Simulation summary

S/Ru(0001) with 7.9 S atoms nm⁻² adsorbed on the originally clean surface, reaction S(g) → S(surface), 0.76 nm² surface cell by r2SCAN+rVV10 (remark: this method missed its lab check) -> mean reaction energy (from zero up to this coverage) -5.60 eV
β-Si3N4(0001) with 6.0 OH and 6.0 NH per nm², after Cl-for-OH exchange at 0.7 per nm², reaction OH(surface) + HCl(g) → Cl(surface) + H2O(g), 1.50 nm² surface cell by rev-vdW-DF2//r2SCAN+rVV10 (remark: not checked against measurements; the starting surface has a lower form) -> mean reaction energy (from zero up to this coverage) 0.29 eV
Br-covered NiAl(110) at a coverage of 13.0 Br atoms/nm², starting from the clean surface, reaction 1/2 Br2(g) → Br(surface), 0.92 nm² surface cell by RPBE//r2SCAN+rVV10 (remark: r2SCAN+rVV10 missed its lab check; a rebuilt layer, which a real surface needn't reach) -> mean reaction energy (from zero up to this coverage) -1.09 eV, mean reaction energy (from 8.7 per nm² up to this coverage) -1.01 eV
N/Cu(111) with 1.5 N atoms nm⁻² adsorbed on the originally clean surface, reaction NH3(g) → N(surface) + 3/2 H2(g), 0.66 nm² surface cell by rev-vdW-DF2//r2SCAN+rVV10 (remark: r2SCAN+rVV10 missed its lab check) -> mean reaction energy (from zero up to this coverage) 2.26 eV
Si(111), each top Si atom capped by one H, after adsorption of 5.2 H nm⁻², reaction 1/2 H2(g) → H(surface), 1.15 nm² surface cell by rev-vdW-DF2//r2SCAN+rVV10 (remark: r2SCAN+rVV10 missed its lab check on metals; a rebuilt layer, which a real surface needn't reach) -> mean reaction energy (from zero up to this coverage) 0.11 eV, mean reaction energy (from 3.5 per nm² up to this coverage) -0.21 eV
originally adsorbate-free (111) facet of bixbyite In2O3 after an uptake of 3.4 HCl per nm², reaction HCl(g) → HCl(surface, split or whole), 1.78 nm² surface cell by HSE06//r2SCAN+rVV10 (remark: not checked against measurements) -> mean reaction energy (from zero up to this coverage) -1.77 eV, mean reaction energy (from 1.7 per nm² up to this coverage) -1.22 eV
single-layer MoS2 with 5.7 adsorbed O atoms per nm², reaction O(g) → O(surface), 1.40 nm² surface cell by r2SCAN+rVV10 (remark: not checked against measurements; a rebuilt layer, which a real surface needn't reach) -> mean reaction energy (from zero up to this coverage) -3.87 eV
initially bare α-quartz SiO2(0001), closed by siloxane bridges, after replacing 3.5 O per nm² by 2 Cl each, reaction O(surface) + Cl2(g) → 2 Cl(surface) + 1/2 O2(g), 1.44 nm² cell by rev-vdW-DF2//r2SCAN+rVV10 (remark: not checked against measurements; a rebuilt layer, which a real surface needn't reach) -> mean reaction energy (from zero up to this coverage) 0.70 eV
initially bare Al(111), after adsorbing 1.2 O per nm², reaction 1/2 O2(g) → O(surface), 0.83 nm² cell by rev-vdW-DF2//r2SCAN+rVV10 (remark: r2SCAN+rVV10 missed its lab check) -> mean reaction energy (from zero up to this coverage) -4.39 eV
initially bare anatase TiO2(101), after replacing 2.6 O per nm² by 2 F each, reaction O(surface) + F2(g) → 2 F(surface) + 1/2 O2(g), 1.16 nm² cell by r2SCAN+rVV10 (remark: not checked against measurements) -> mean reaction energy (from zero up to this coverage) -4.69 eV
AlN(10-10), with one NH2 on each top Al and one H on each top N, after replacing 1.1 NH2 per nm² by Cl, reaction NH2(surface) + HCl(g) → Cl(surface) + NH3(g), 0.93 nm² surface cell by rev-vdW-DF2//r2SCAN+rVV10 (remark: not checked against measurements) -> mean reaction energy (from zero up to this coverage) -0.99 eV
HBr/a-HfO2 (coverage 10.0 nm⁻², clean starting surface), reaction HBr(g) → HBr(surface, split or whole), 1.20 nm² surface cell by RPBE//r2SCAN+rVV10 (remark: not checked against measurements; a rebuilt layer, which a real surface needn't reach; one patch of a glass that a learned potential made) -> mean reaction energy (from zero up to this coverage) -0.51 eV, mean reaction energy (from 7.5 per nm² up to this coverage) -0.09 eV